Simulation summary

Task: estimate the HSE06 result for the Sn-Ba pair (Sn_Hf–Ba_Hf) in m-HfO2 (charge -1, spin 1/2, about C1 symmetry, nucleus: Sn with 6 O at 1.99 to 2.15 Å, part of the defect, 2.91 Å from the atom with the most spin) (remark: the isotropic part lacks core polarization).
Answer: smallest-magnitude principal value of the ¹¹⁹Sn hyperfine tensor 104 MHz, ¹¹⁹Sn hyperfine A-tensor eigenvalue with the second-largest absolute value 106 MHz and largest-magnitude principal value of the ¹¹⁹Sn hyperfine tensor 118 MHz

Q: What does HSE06 give for Sn-site Pd in rutile SnO2 (charge +1, spin 1/2, about C2v symmetry, nucleus: Sn with 6 O at 2.06 to 2.09 Å, 4.87 Å from the atom with the most spin, mean of 4 alike) (remark: the isotropic part lacks core polarization)?
A: The smallest-magnitude principal value of the ¹¹⁹Sn hyperfine tensor is 10.6 MHz, the ¹¹⁹Sn hyperfine A-tensor eigenvalue with the second-largest absolute value is 12.0 MHz and the largest-magnitude principal value of the ¹¹⁹Sn hyperfine tensor is 12.0 MHz.